First-principles data

Task: estimate the r2SCAN+rVV10 result for interstitial P in MgZnSe2 (P-4m2) (an ordered alloy).
Answer: distance from the P atom to its nearest neighbour, Zn (charge +1) 2.25 Å, distance from the P atom to its nearest neighbour, Se (charge 0) 2.23 Å and distance from the P atom to its nearest neighbour, Zn (charge -1) 2.23 Å